DFT results

[PBEsol on HSE06 geometries] β-Ga2O3 (C2/m), Li on Ga's site next to S on O's site, charge -1, spin 1/2, on the Ga site with 4 O at a mean 1.84 Å and the O site with 3 Ga at a mean 1.91 Å, about Cs symmetry, nucleus: Ga with 4 O at 1.79 to 1.88 Å, 3.36 Å from the atom with the most spin, mean of 2 alike (remark: this charge is never the stable one): CQ(⁶⁹Ga) = 22.0 MHz, Voronoi spin population of the atom = -0.001 electrons
[r²SCAN on HSE06 geometries] wurtzite GaN (P6_3mc), vacancy-Sn pair (VGa–SnGa), charge 0, spin 1, about Cs symmetry, nucleus: Ga with 4 N at 1.92 to 1.96 Å, 1.92 Å from the atom with the most spin, mean of 2 alike: CQ(⁶⁹Ga) = 11.2 MHz, Voronoi spin population of the atom = -0.007 electrons